| compound | symmetry | case | method | calculated energy gap [eV] |
|---|---|---|---|---|
| Ba3N2OZn | No. 123 | - | HSE06 hybrid DFT | 1.33 |
| Hg2SeTe3Zn2 | No. 156 | -0.8% biaxial strain in the (10-10) plane | HSE06 hybrid DFT | 0.38 |